First-principles data

HSE06 predicts that MgCa2PAs (space group Cmc21) has a computed Eg of 2.04 eV.

PBEsol gives a (11-20) slab of Al3InAs3Sb (space group P3m1) (8.3 Å thin film) (remark: doubtful: a label or description may not fit the structure that was computed) a computed Eg of 1.31 eV.

r2SCAN gives the (11-20) surface of FeCo2Ni4 (space group R3m) (4.9 Å film) a computed Eg of 0.00 eV.

PBEsol predicts that a (11-20) slab of Sn2Pd3Mg2 (space group R3m) (9.0 Å thin film) has a computed Eg of 0.00 eV.

HSE06 predicts that SnGe7Se8 (space group Cm) has a computed Eg of 1.38 eV.

As measured, CaTiO3 (Pnma) has a band gap of 3.5 eV (approximate value). rSCAN gives orthorhombic perovskite calcium titanate a computed Eg of 2.83 eV.

HSE06 gives K2TeI2Br2 (space group Fmmm) a computed Eg of 2.36 eV.

HISS predicts that the (110) surface of Ca4AgCuN2 (space group Amm2) (5.7 Å film) has a computed Eg of 0.00 eV.

LDA predicts that a (100) slab of SnCoRh2 (space group I4/mmm) (4.0 Å thin film) has a computed Eg of 0.00 eV.

r2SCAN gives Al2Cu4Zr3 (space group C2/m) a computed Eg of 0.00 eV.

PBEsol gives In2Pd4SnSbBi2 (space group Cm) a computed Eg of 0.00 eV.

When MnO2 (pyrolusite, P42/mnm) is measured, the band gap is 0.25 eV. N12-SX gives manganese dioxide (MnO2) (space group Fd-3m) (remark: not the ground state) a computed Eg of 2.29 eV.

HSE06 predicts that AgBaSeF (space group P4/nmm) has a computed Eg of 2.24 eV.

HSE06 predicts that a (110) slab of Ni4La3Si2 (space group C2/m) (14.9 Å thin film) has a computed Eg of 0.00 eV.

HISS gives a (110) slab of magnesium sulfate (MgSO4) (space group I41/amd) (11.6 Å thin film) a computed Eg of 8.24 eV.

HSEsol predicts that TlY2CsSe4 (space group P-6m2) has a computed Eg of 2.25 eV.

HISS predicts that the (100) surface of CsRb2MgBr5 (space group Immm) (5.2 Å film) has a computed Eg of 5.27 eV.

As measured, bulk TaPt (phase not stated) has a band gap of 0 eV (a metal, no gap). PBEsol predicts that the (110) surface of TaPt (space group P4/nmm) (7.1 Å film) has a computed Eg of 0.00 eV.

r2SCAN predicts that a (110) slab of CrNb3 (space group Fm-3m) (11.2 Å thin film) has a computed Eg of 0.00 eV.

HSE06 gives a thin film exposing the (001) face of Cu3NiPt2 (film thickness ~11 Å, plane indexed on the ordered lattice) a computed Eg of 0.00 eV.

r2SCAN gives a (100) slab of TaSi2C3 (space group I-4m2) (7.9 Å thin film) a computed Eg of 0.00 eV.

HISS predicts that the (11-20) surface of RbGaPH (space group P3m1) (7.9 Å film) has a computed Eg of 2.58 eV.

HSE06 predicts that the (110) surface of Au8Ag3In2 (space group Cmmm) (14.0 Å film) has a computed Eg of 0.00 eV.

HSE06 gives SnPb2MgSe4 (space group Cmmm) a computed Eg of 0.73 eV.